{"formula": "WMo3Te8", "sg": "Pmm2", "case": "+1.6% biaxial strain in the (010) plane, other dimensions held", "xc": "rev-vdW-DF2", "calculated minimum direct band gap [eV]": 0.880}